DFT results

When a surface Ti atom (bonded to 5 O, and to N of the adsorbate; 0.7 Å below the adsorbate-free surface's top heavy atom) beside intact adsorbed pyridine on bare (101) surface of anatase TiO2 (coverage = 0.86/nm2) is calculated with PBEsol ΔSCF on r2SCAN+rVV10 geometries (remark: less sure for a transition metal in a compound), the Ti 2p3/2 CLS relative to the substrate component is -0.01 eV.